HSE06 with spin-orbit coupling run on HgSb₄Se₇ (C2/m) finished: computed VBM–CBM gap = 0.52 eV
HSE06 run on rubidium arsenide (P6₃/mmc) finished: computed VBM–CBM gap = 0.35 eV
r²SCAN run on AgCuHoIn (P4/nmm) (remark: 4f levels left out) finished: computed VBM–CBM gap = 0.00 eV
HSE06 run on cesium tin trichloride (R3c) finished: computed VBM–CBM gap = 3.44 eV [experiment: CsSnCl3 (phase not stated): band gap = 2.8 eV]
HSE06 run on huntite-type B₄O₁₂Sc₃Y finished: computed VBM–CBM gap = 6.61 eV
GW (G₀W₀@r²SCAN) run on Ra2AcTaO6 (C2/m) finished: computed VBM–CBM gap = 5.42 eV
HSE06 run on mercury(II) arsenate (P2₁/c) finished: computed VBM–CBM gap = 2.64 eV
r²SCAN+rVV10 run on NNaPd (P4/mmm) finished: computed VBM–CBM gap = 0.00 eV
DD-r²SCANH with spin-orbit coupling run on CsCuNa₂O₂ (I4/mmm) finished: computed VBM–CBM gap = 4.70 eV
HSE06 run on 2H-LiNbS₂ (P6₃/mmc) finished: computed VBM–CBM gap = 1.13 eV
HSE06 run on F₂₃Hg₆Na₃Sn₄ (Cm) finished: computed VBM–CBM gap = 3.44 eV
HSE06 run on Br₄HgLu₂O₂ (C2/m) finished: computed VBM–CBM gap = 3.60 eV
r²SCAN run on AlNbO₃ (P6̄m2) finished: computed VBM–CBM gap = 1.69 eV
r²SCAN+rVV10 run on BGe₂O₇Si (P1) finished: computed VBM–CBM gap = 4.25 eV
r²SCAN+rVV10 run on In₄SSeTe₄ (P3m1) finished: computed VBM–CBM gap = 1.01 eV
an optimally tuned hybrid with spin-orbit coupling run on K₂O₉Ta₂W (P3m1) finished: computed VBM–CBM gap = 3.65 eV
r²SCAN run on CuS₃SnY (Cmcm) finished: computed VBM–CBM gap = 1.48 eV
HSE06 run on TeF5 (P1) finished: computed VBM–CBM gap = 5.32 eV
PBEsol run on BaCu2Al2 (I4/mmm) finished: computed VBM–CBM gap = 0.00 eV
r²SCAN run on monoclinic zinc orthoborate finished: computed VBM–CBM gap = 3.42 eV
GW (G₀W₀@r²SCAN) run on RbTaOCl4 (P4), start: r²SCAN finished: computed VBM–CBM gap = 5.50 eV
HSE06 run on Cs2CeF6 (P-3m1) finished: computed VBM–CBM gap = 5.46 eV
HSE06 run on K2TcH9 (P-62m) finished: computed VBM–CBM gap = 6.07 eV
GW (G₀W₀@r²SCAN) run on O₅Sc₂Zr (P1̄), start: r²SCAN finished: computed VBM–CBM gap = 6.06 eV
HSE06 run on magnesium bromide (P3̄m1) finished: computed VBM–CBM gap = 5.58 eV [experiment: band gap = 8.2 eV]
r²SCAN+rVV10 run on BaNaP (P6̄2m) finished: computed VBM–CBM gap = 1.21 eV
HSE06 run on BaBiHRb₂ (P4/mmm) finished: computed VBM–CBM gap = 1.03 eV
an optimally tuned hybrid with spin-orbit coupling run on Ga₄In₂O₉ (C2/m) finished: computed VBM–CBM gap = 4.47 eV
HSE06 run on Co₂CsSe₆Ta (Cm) finished: computed VBM–CBM gap = 0.99 eV
HSE06 run on In₂Pb₂Te₃ (R3̄m) finished: computed VBM–CBM gap = 0.00 eV
r²SCAN run on B₂OsPrRe (Fdd2) (remark: 4f levels left out) finished: computed VBM–CBM gap = 0.00 eV
HSE06 run on As₂K₂Si (Ibam) finished: computed VBM–CBM gap = 1.70 eV